First-principles data

Calculations on LaNaO$_{2}$ (R-3m) with DFT (PBE) yield a mean electron effective mass of 0.43 electron masses.
Calculations on TiC$_{3}$O$_{8}$ (C2) with DFT (PBEsol) (remark: doubtful) yield a mean electron effective mass of 2.58 electron masses.
Calculations on InB$_{2}$N$_{3}$ (Cmcm) (P = 4 GPa) with rev-vdW-DF2 yield a mean electron effective mass of 0.49 electron masses.
Calculations on ordered In$_{0.25}$Al$_{0.75}$N (P3m1) (P = 8 GPa) with DFT-LDA yield a mean electron effective mass of 0.30 electron masses.
With DFT (PBE), we obtain for MnLiAsO$_{4}$ (I-4) (+1.6% axial strain in the [001] direction) a mean electron effective mass of 0.45 electron masses.
With DFT (PBEsol), we obtain for rutile SnO$_{2}$ (P4$_{2}$/mnm) (+3% axial strain in the [001] direction) a mean electron effective mass of 0.16 electron masses. When unstrained SnO2 (P42/mnm) is measured, the electron mass is 0.3 m_e (density-of-states).
Calculations on Cu$_{3}$NaO$_{2}$ (R-3m) with PBE+D3(BJ) yield a mean electron effective mass of 2.89 electron masses.
Calculations on berlinite (AlPO4) (P3121) (at 15 GPa) with r2SCAN meta-GGA yield a mean electron effective mass of 0.46 electron masses.
Calculations on AlBiO$_{3}$ (R3m) with GLLB-SC yield a mean electron effective mass of 0.35 electron masses.
Calculations on ordered W$_{0.25}$Mo$_{0.75}$Te$_{2}$ (Pmm2) (+2% strain along the [001] axis, no transverse cell relaxation) with rev-vdW-DF2 (remark: doubtful) yield a mean electron effective mass of 0.52 electron masses.
Calculations on HfGeO$_{4}$ (P-4m2) with PBEsol+U yield a mean electron effective mass of 0.24 electron masses.
With DFT-LDA, we obtain for BiVCdO$_{6}$ (P-1) a mean electron effective mass of 1.02 electron masses.
With BLYP, we obtain for LiNbO3 (Pm-3m) (remark: doubtful: the differences between the cells may be largely numerical noise or rounding) a mean electron effective mass of 0.40 electron masses.
With DFT (PBE), we obtain for AlScBi$_{2}$O$_{6}$ (P4/mmm) a mean electron effective mass of 0.17 electron masses.
Calculations on AlScLa$_{2}$O$_{6}$ (P4/mmm) with LAK yield a mean electron effective mass of 0.58 electron masses.
With DFT (PBE), we obtain for HgNaAsS$_{3}$ (Cc) a mean electron effective mass of 0.61 electron masses.
Calculations on elpasolite-type AlNaRb$_{2}$F$_{6}$ with mBJ yield a mean electron effective mass of 0.57 electron masses.
With r2SCAN meta-GGA, we obtain for ordered AlP$_{0.25}$As$_{0.75}$ (Cm) (with the lattice vectors of Ga$_{4}$PAs$_{3}$) (remark: doubtful) a mean electron effective mass of 0.32 electron masses.
With DFT (PBE), we obtain for Ba4PbZr5O15 (Cmmm) a mean electron effective mass of 0.55 electron masses.
With DFT (PBEsol), we obtain for rhombohedral GaLaO$_{3}$ a mean electron effective mass of 0.50 electron masses.
Calculations on kalsilite (AlKSiO$_{4}$) (P6$_{3}$) ((11-20) biaxial strain, ε = -2%) with optB88-vdW yield a mean electron effective mass of 0.49 electron masses.
Calculations on CuScO$_{2}$ (P3m1) with DFT (PBE) yield a mean electron effective mass of 0.48 electron masses.
With r2SCAN meta-GGA, we obtain for CaF$_{2}$ (Pnnm) a mean electron effective mass of 0.60 electron masses.
With DFT (PBE), we obtain for VGdO$_{4}$ (I4$_{1}$/amd) ((110) biaxial strain, ε = -1%) a mean electron effective mass of 1.09 electron masses.